Calculated properties

According to r2SCAN+rVV10, NbAs(001) (I41md) on a TiO2(112) (I41/amd) substrate (remark: this method failed a lab check: work of separation) has an interface separation energy of 0.56 J/m^2.
According to r2SCAN+rVV10, NiB(110) (Cmcm) on a SrTiN2(001) (P4/nmm) substrate (remark: this method failed a lab check: work of separation) has an interface separation energy of 1.95 J/m^2.
At the r2SCAN+rVV10 level, C(111) (Fd-3m) on a Ga2O3(0001) (R-3c) substrate shows an interface separation energy of 0.60 J/m^2 and a d_min (film–substrate) of 2.50 Å.
At the r2SCAN+rVV10 level, MgSiAs2(001) (I-42d) on a GaAs(100) (F-43m) substrate, fit 2 shows an interface separation work (W_sep) of 2.11 J/m^2 and a dipole at the interface of -0.16 eV.
According to r2SCAN+rVV10, I41md NbP(001) on P-62m Pt2Ge(10-11) (remark: the work of separation and contact potential missed their lab checks) has an interface separation energy of 2.85 J/m^2 and a contact potential difference (CPD) of -0.54 eV.
At the r2SCAN+rVV10 level, P3221 SiO2(10-10) on Fm-3m HfO2(110) shows an interface separation energy of 2.75 J/m^2.
According to r2SCAN+rVV10, GaAs(100) (F-43m) on an AlAs(100) (F-43m) substrate, fit 2 has an interface separation work (W_sep) of 2.59 J/m^2.
At the r2SCAN+rVV10 level, Zr5Al3C(0001) (P63/mcm) on a CaAgAs(10-10) (P-62m) substrate (remark: this method failed a lab check: work of separation) shows an interface separation energy of 2.18 J/m^2.
At the r2SCAN+rVV10 level, Dy2O2Te(101) (I4/mmm) on a Si(111) (Fd-3m) substrate shows an interface separation energy of 1.19 J/m^2 and an interfacial dipole energy of -1.98 eV.
At the r2SCAN+rVV10 level, In5Cl9(11-20) (R-3c) on a B4C(010) (Cm) substrate shows an interface separation energy of 1.63 J/m^2 and an interfacial dipole energy of -0.32 eV.
At the r2SCAN+rVV10 level, NbP(001) (I41md) on a Cs2PtC2(11-20) (P-3m1) substrate (remark: this method failed a lab check: work of separation) shows an interface separation energy of 0.68 J/m^2.
According to r2SCAN+rVV10, FeB(001) (Pnma) on an InPS4(100) (I-4) substrate (remark: this method failed a lab check: work of separation) has an interface separation energy of 1.37 J/m^2.